Calculated properties

Within DLPNO-CCSD(T)/CBS//B3LYP-D4 plus ωB97M-V/SMD solvation, the breaking of the Si-N bond by OH⁻(aq) in SiN_x modeled as the cluster Si(NHSiH₃)₂F-NHSiH₃ (3 further explicit waters, etchant at 1 mol/L, associative path) (remark: this method missed its lab check) is found to have a G_rel of the reactant complex (RC) at 25 °C, with the infinitely separated reactants set to zero of 35.1 kJ mol⁻¹, a free energy of TS1 (Si–O formation with H transfer) relative to the isolated reactants at 25 °C of 58.0 kJ mol⁻¹, a relative Gibbs energy of intermediate 1 (adduct, 25 °C, separated reactants = 0) of -14.3 kJ mol⁻¹, a ΔG of the second intermediate vs. separated reactants (adduct, 25 °C) of 26.3 kJ mol⁻¹, a ΔG(TS3, Si–N cleavage + H transfer) vs. separated reactants at 25 °C of 27.6 kJ mol⁻¹ and a relative Gibbs energy of the post-reaction complex (25 °C, separated reactants as zero) of -33.6 kJ mol⁻¹.